Computed values

PbH2 (P42/mnm), at 16 GPa by PBE (remark: without LO-TO splitting) → maximum zone-center phonon frequency (no LO-TO splitting) 1369 cm^-1
Al2Se2Te (#166) by PBE+D3 → mean atomic volume 23.6 Å3/atom
VW3GeSi7 (#8) by optB88-vdW (remark: doubtful: it includes the strain energy of another functional's geometry) → formation enthalpy -0.12 eV atom⁻¹
Zr3SiO8 (#166) by GW (G0W0 from PBE) → computed direct band gap 4.921 eV
Ni3CoSi8 (#65), uniaxial strain ε = -2% along [001] by PBE → mean atomic volume 13.1 Å3/atom
Sc3InO6 (#8) by RPBE (remark: doubtful: it includes the strain energy of another functional's geometry) → formation enthalpy -2.80 eV atom⁻¹
VLiF4 (#109), (100) plane strained biaxially by +1.2% by PBE (remark: doubtful) → density of states within about 0.4 eV of the Fermi energy 0.502 states/eV per atom, spin polarisation near the Fermi level 100 %
Ni2PtPdCo2 (#156), uniaxial strain ε = +0.8% along [0001] by PBEsol → mean atomic volume 12.2 Å3/atom
HfZr3Si8 (Amm2) by PBE → mean atomic volume 16.7 Å3/atom
GeSiO4 (#113) by SevenNet-0 (machine-learned potential) → formation enthalpy -2.13 eV atom⁻¹
ZrPtSe4 (P2/c), +0.5% biaxial strain in the (100) plane by HSE06@PBE → computed direct band gap 0.826 eV
AlGaSb2 (#115) by HSE06@PBE → computed direct band gap 1.172 eV